DFT results

[PBEsol ΔSCF on r2SCAN+rVV10 geometries] amorphous SiO₂ with a surface OH density of 4.1 nm⁻², V atom (in ClOV; bonded to O and Cl, and to 2 O of the surface) of the adsorbed product of the step O-H* + O-VOCl2* → (O)2VOCl* + HCl (earlier: VOCl3 binds at O-H and loses Cl as HCl), at a coverage of 0.69/nm² (remark: its lab check passed, but had no case like this; one small patch, and a learned potential made the glass; the surface is metastable, as it has a lower form; its calibration, in a metal, may not carry over; the product may have lower forms; less sure, as electrons probably drifted into a level that the hole pulls down; less sure for a transition metal in a compound): V 2p3/2 binding energy (referenced to the vacuum level of the adsorbate-free surface, calibrated to one measured line) = 523.35 eV